DFT results

Compound	Case	Theory	Remark	Result
elementary step *SiH3CH3 → *SiH2CH3 + *H over Sc/Si-terminated ScSi(010) (lattice parameters ordered c < a < b)	-	rev-vdW-DF2	this method missed its lab check	activation energy from the adsorbed reactant 0.18 eV; transition-state energy relative to the gas-phase reactant -0.91 eV
dissociation of adsorbed CH3NHCHCH2 into adsorbed CH3NHCCH2 and H on Ni(111)	-	RPBE//rev-vdW-DF2	-	activation energy from the adsorbed reactant 0.75 eV; transition-state energy relative to the gas-phase reactant 0.46 eV
adsorbed-state dissociation Al(CH3CH(CH2)CH3)(CH2CHCH2)* → Al(CH2CHCH2)* + CH3CH(CH2)CH3* on IrAl(110) terminated by both Al and Ir	-	optB88-vdW//rev-vdW-DF2	the same calculation in rev-vdW-DF2 missed its lab check	activation energy from the adsorbed reactant 0.93 eV
Ti–ligand bond breaking in Ti(HN(CH3)2)(NH)* to produce Ti(NH)* + HN(CH3)2* on the N/Ti-terminated TiN(100) slab	-	r2SCAN+rVV10//rev-vdW-DF2	the same calculation in rev-vdW-DF2 missed its lab check	activation energy from the adsorbed reactant 0.96 eV
scission of surface-bound Al(CH3)2ClI into surface-bound Al(CH3)ClI and CH3 on the Al/Sc termination of Al3Sc(111)	-	optB88-vdW//rev-vdW-DF2	the same calculation in rev-vdW-DF2 missed its lab check; a lower path, on which other bonds change too, may exist; the saddle is mainly another motion than the bond's breaking	activation energy from the adsorbed reactant 1.08 eV
splitting of surface-bound CH3CH2CH2CH2 into surface-bound CH3CH2CH2CH and one hydrogen adatom on the nickel/silicon-terminated (010) face of NiSi (b the shortest axis, c the longest)	-	optB88-vdW//rev-vdW-DF2	the same calculation in rev-vdW-DF2 missed its lab check	activation energy from the adsorbed reactant 1.40 eV
dissociation of adsorbed IrCl(CO) into adsorbed Ir(CO) and Cl on Ir(111)	-	rev-vdW-DF2	this method missed its lab check	activation energy from the adsorbed reactant 0.70 eV
the reaction HCN* → CN* + H* on Al/Ni-terminated NiAl(110) precovered with 7.5 Al(CH3) per nm²	0.94 nm² cell	RPBE//rev-vdW-DF2	an adsorbed state may be short-lived; the barrier may be too high, as the path starts above the reactants' lowest state; the saddle has no imaginary mode on a rigid slab; the layer rearranges into a higher form than its reference, and a lower one may exist; the reactant is unbound in this method, so this means little	activation energy from the adsorbed reactant 1.76 eV
the reaction OCHNCHO* → CHNCHO* + O* on Cu(111)	-	r2SCAN+rVV10//rev-vdW-DF2	the same calculation in rev-vdW-DF2 missed its lab check	activation energy from the adsorbed reactant 2.29 eV
the reaction HI* → H* + I* on Mo(110) precovered with 6.2 I per nm²	1.12 nm² cell	rev-vdW-DF2	this method missed its lab check on clean surfaces' barriers	activation energy from the adsorbed reactant 0.12 eV; reverse activation barrier from the separately adsorbed products 2.24 eV
reaction Mo(NH3)(Cp)* → Mo(NH3)* + (Cp)* on Mo/N-terminated β-Mo2N(001)	-	optB88-vdW//rev-vdW-DF2	the same calculation in rev-vdW-DF2 missed its lab check; DFT didn't follow the whole path	activation energy from the adsorbed reactant 0.84 eV
reaction Ru(C2H5)Cp(CO)2* → Ru(cyclo[CCHCHCHCH])(C2H5)(CO)2* + H* on Ru(0001) precovered with 1.9 (Cp) per nm²	in-plane cell area 1.59 nm²	optB88-vdW//rev-vdW-DF2	the same calculation in rev-vdW-DF2 missed its lab check on clean surfaces' barriers	activation energy from the adsorbed reactant 0.39 eV; transition-state energy relative to the gas-phase reactant -2.32 eV; E_TS(covered) − E_TS(clean), both relative to the gas phase 0.03 eV
reaction Co(Cp)* → Co* + (Cp)* on Co(0001)	-	optB88-vdW//rev-vdW-DF2	the same calculation in rev-vdW-DF2 missed its lab check; the saddle has no imaginary mode on a rigid slab	activation energy from the adsorbed reactant 0.66 eV
the reaction SiH3Cl* → SiH3* + Cl* on Si-terminated CoSi2(111) precovered with 16.1 Si per nm²	1.12 nm² cell	rev-vdW-DF2	this method missed its lab check on clean surfaces' barriers	activation energy from the adsorbed reactant 0.81 eV; reverse activation barrier from the separately adsorbed products 1.76 eV; transition-state energy relative to the gas-phase reactant 0.54 eV; E_TS(covered) − E_TS(clean), both relative to the gas phase 0.08 eV
the reaction C2H5* → C2H4* + H* on Si-terminated ZrSi2(021) (axes c < a < b)	-	rev-vdW-DF2	this method missed its lab check	activation energy from the adsorbed reactant 1.58 eV
elementary step AlClI* → AlI* + Cl* on the Al-terminated (110) surface of γ-TiAl	-	rev-vdW-DF2	this method missed its lab check	activation energy from the adsorbed reactant 0.34 eV
dissociation of adsorbed CH3N(C)CH2 into adsorbed CH3N(C)CH and H on Rh(111)	-	r2SCAN+rVV10//rev-vdW-DF2	the same calculation in rev-vdW-DF2 missed its lab check; the slab's lower magnetic state isn't used	activation energy from the adsorbed reactant 0.82 eV
CH3N(a) → CH3(a) + N(a) on Ti5Si3(0001)-Si/Ti	-	optB88-vdW//rev-vdW-DF2	the same calculation in rev-vdW-DF2 missed its lab check; the program warned about an electronic state; its magnetic state may differ from rev-vdW-DF2's	activation energy from the adsorbed reactant 1.36 eV
SiH2Cl(ads) → SiH2(ads) + Cl(ads) on Si-terminated Mo3Si(110)	-	r2SCAN+rVV10//rev-vdW-DF2	the same calculation in rev-vdW-DF2 missed its lab check	activation energy from the adsorbed reactant 0.11 eV
O transfer from adsorbed MoO2Cl to the Mo/Si-terminated tetragonal MoSi2(110) surface to give MoOCl* and O*	-	r2SCAN+rVV10//rev-vdW-DF2	the same calculation in rev-vdW-DF2 missed its lab check	activation energy from the adsorbed reactant 0.18 eV
surface reaction CHCHCCHCH(a) → CHCHC(a) + C2H2(a) over Si-terminated PtSi(011) (axes b < a < c)	-	rev-vdW-DF2	this method missed its lab check	activation energy from the adsorbed reactant 2.73 eV
the reaction CH3C* → CH3* + C* on Al-terminated RuAl(100)	-	RPBE//rev-vdW-DF2	-	activation energy from the adsorbed reactant 1.18 eV
dissociation of adsorbed BHBr2 into adsorbed BBr2 and H on W(110)	-	optB88-vdW//rev-vdW-DF2	the same calculation in rev-vdW-DF2 missed its lab check	activation energy from the adsorbed reactant 0.52 eV; transition-state energy relative to the gas-phase reactant -2.17 eV
SiBrI3(ads) → SiI3(ads) + Br(ads) on Si-terminated NbSi2(10-12)	-	RPBE//rev-vdW-DF2	the path may rise further; it probably has a faster way to split; only an estimate, as no saddle converged; further bonds break past the saddle; the reactant is unbound in this method, so this means little	activation energy from the adsorbed reactant 0.10 eV
bond scission in CHC* to give CH* and a carbon adatom on the Ru/Si-terminated (110) facet of RuSi in its CsCl-type phase	-	r2SCAN+rVV10//rev-vdW-DF2	the same calculation in rev-vdW-DF2 missed its lab check; a much lower path may exist	activation energy from the adsorbed reactant 1.53 eV
Cl-elimination step cyclo[CH(SiCl3)CHCHCHCH]* → cyclo[CH(SiCl2)CHCHCHCH]* + Cl* on a CoSi(100) slab with Co/Si termination	-	RPBE//rev-vdW-DF2	DFT didn't follow the whole path	activation energy from the adsorbed reactant 1.01 eV; transition-state energy relative to the gas-phase reactant 0.98 eV
dissociation of adsorbed SiH2SiH2 into 2 adsorbed SiH2 on the Si-terminated Mo5Si3(110) surface	-	rev-vdW-DF2	this method missed its lab check; the saddle has no imaginary mode on a rigid slab	activation energy from the adsorbed reactant 0.25 eV
surface reaction SiHOC(CH3)(CHC(CH3)(O))(ads) → acac(ads) + SiH(ads) on NiSi2(111) with Si termination	acac: acetylacetonate	optB88-vdW//rev-vdW-DF2	the same calculation in rev-vdW-DF2 missed its lab check	activation energy from the adsorbed reactant 1.34 eV
surface reaction CH3NH* → CH2NH* + H* on the Ni-terminated δ-Ni2Si(100) surface (axes b < a < c)	-	optB88-vdW//rev-vdW-DF2	the same calculation in rev-vdW-DF2 missed its lab check	activation energy from the adsorbed reactant 1.04 eV
the reaction Rh(CH3C(O)CC(CH3)O)(acac)2* → Rh(acac)2* + CH3C(O)CC(CH3)O* on Al/Rh-terminated RhAl(110)	acac: acetylacetonate	rev-vdW-DF2	this method missed its lab check; the surface itself rearranges; close to its periodic image, so may depend on the cell's size; the barrier may be too low, as DFT didn't follow the whole path; the barrier may be far too high, as the path may not begin at the reactant's lowest pose; the saddle is mainly another motion than the bond's breaking	activation energy from the adsorbed reactant 1.11 eV
cleavage of hydrogen from surface-bound CH3C, with CH2C and H both staying adsorbed, on θ-CuAl2(001) terminated by aluminum	-	optB88-vdW//rev-vdW-DF2	the same calculation in rev-vdW-DF2 missed its lab check; the surface itself rearranges	activation energy from the adsorbed reactant 1.29 eV
cleavage of adsorbed SiHCl2 into adsorbed SiHCl and one Cl adatom on the Si-terminated (021) face of TiSi2 in the C49 structure (lattice constants ordered a < c < b)	-	rev-vdW-DF2	this method missed its lab check	activation energy from the adsorbed reactant 0.58 eV